Calculated properties

compound	symmetry	system	functional	result
BaMnGe	P4/nmm	-	DFT (PBE)	formation energy -0.33 eV/atom
trigonal Ta6CN2	P-31m	67% unlike-species pairs, P-31m ordering	DFT (PBE)	density of states within about 0.4 eV of the Fermi level 0.326 states/eV per atom; energy relative to the P312 order 17.64 meV/atom
Ir2PtNiGe4	Pm	-	DFT (PBEsol)	volume 15.2 Å³/atom
SnGeTe4	-	isolated sheet	DFT (PBE)	work function 5.05 eV